Compound & Symmetry & System & Method & Result \\
\hline
Cu3Au-type SnNi$_{3}$ & - & - & PBEsol+DMFT & maximum long-time d-shell magnetic moment in the paramagnetic phase 0.095 Bohr magnetons; max. instantaneous d moment 0.986 Bohr magnetons; ratio of the quasiparticle effective mass to the band mass 1.624 \\
NbS$_{2}$H & R3m, no. 160 & - & PBEsol+DMFT & maximum long-time d-shell magnetic moment in the paramagnetic phase 0.000 Bohr magnetons; max. instantaneous d moment 1.643 Bohr magnetons \\
RhNiCs$_{2}$S$_{4}$ & P2/m, no. 10 & superlattice with 3/3 periodicity & PBEsol+DMFT & maximum long-time d-shell magnetic moment in the paramagnetic phase 0.747 Bohr magnetons; max. instantaneous d moment 1.219 Bohr magnetons \\
CdCo$_{2}$Nd & Pmma, no. 51 & - & PBEsol+DMFT & maximum long-time d-shell magnetic moment in the paramagnetic phase 0.727 Bohr magnetons; max. instantaneous d moment 1.557 Bohr magnetons \\